According to PBE0-D3(BJ), the gas-phase reaction PtMe2(cod) + NH3 → PtMe(NH2)(cod) + CH4 (cod: 1,5-cyclooctadiene) (remark: not checked against measurements) has a reaction enthalpy at 298 K of -16.4 kJ/mol and a reaction entropy at 298 K and 1 bar of -10 J/(mol K).
At the PBE0-D3(BJ)//ωB97X-D3(BJ) level, gas-phase ligand exchange between VOCl3 and Si2H6 to form VH(O)Cl2 and SiH3SiH2Cl (remark: not checked against measurements) shows a reaction enthalpy at 298 K of 50.0 kJ/mol.